First-principles data

Ni-Co compound Ni2Co3 (space group I4/mmm, No. 139) by MVS => electronic DOS in a window of about ±0.2 eV centered on the Fermi energy 0.953 states/eV per atom, spin polarisation of the electronic states near the Fermi level -71.83 %, largest on-site spin moment 1.885 μ_B
Mg-Pt-Ag compound Mg4Pt2Ag (space group R-3m, No. 166), -2.4% biaxial strain in the (0001) plane, other dimensions held by SCAN => electronic DOS in a window of about ±0.2 eV centered on the Fermi energy 0.341 states/eV per atom
iron palladium arsenide (FePdAs) (space group P4/nmm, No. 129), on the lattice of FePdP by r2SCAN+SOC => electronic DOS in a window of about ±0.2 eV centered on the Fermi energy 0.515 states/eV per atom, largest on-site spin moment 1.490 μ_B, maximum absolute local orbital moment 0.036 μ_B
ruthenium silicide (Ru3Si) (space group Fm-3m, No. 225) by LDA => electronic DOS in a window of about ±0.2 eV centered on the Fermi energy 1.548 states/eV per atom, average Fermi velocity 2.234 10⁵ m/s, spin polarisation of the electronic states near the Fermi level 7.93 %, largest on-site spin moment 0.668 μ_B
Np-Pt compound NpPt2 (space group Fd-3m, No. 227) by PBEsol+SOC => electronic DOS in a window of about ±0.2 eV centered on the Fermi energy 1.970 states/eV per atom, largest on-site spin moment 3.364 μ_B, maximum absolute local orbital moment 3.053 μ_B
Hf-Au-Zn compound HfAuZn4 (space group F-43m, No. 216) by PBEsol => electronic DOS in a window of about ±0.2 eV centered on the Fermi energy 0.809 states/eV per atom
Ti-Ta-Ru-Al compound TiTaRu2Al4 (space group P4mm, No. 99) by LDA (VWN) => electronic DOS in a window of about ±0.2 eV centered on the Fermi energy 0.690 states/eV per atom
LaCo2As2 (space group I4/mmm) by PBEsol => electronic DOS in a window of about ±0.2 eV centered on the Fermi energy 0.546 states/eV per atom, spin polarisation of the electronic states near the Fermi level -2.42 %, largest on-site spin moment 0.786 μ_B, μ_orb of the most magnetic element 0.056 μ_B
Mn-Fe-Pd compound MnFePd2 (space group I4/mmm, No. 139), on the lattice of TiFePd2 by r2SCAN => electronic DOS in a window of about ±0.2 eV centered on the Fermi energy 0.783 states/eV per atom, average Fermi velocity 3.417 10⁵ m/s, spin polarisation of the electronic states near the Fermi level -64.23 %, G_Hill 42.96 GPa, E_VRH 117.7 GPa, elastic tensor component C11 179.7 GPa
vanadium ruthenium molybdenum nitride (VRu2MoN4) (space group P-3m1, No. 164) by TASK => electronic DOS in a window of about ±0.2 eV centered on the Fermi energy 0.764 states/eV per atom
Cu-Pt-Ir-Al compound CuPt2IrAl4 (space group Cmmm, No. 65) by LAK => electronic DOS in a window of about ±0.2 eV centered on the Fermi energy 0.344 states/eV per atom
AsAuHf4O2 (space group P-6m2, No. 187) by TASK => electronic DOS in a window of about ±0.2 eV centered on the Fermi energy 0.454 states/eV per atom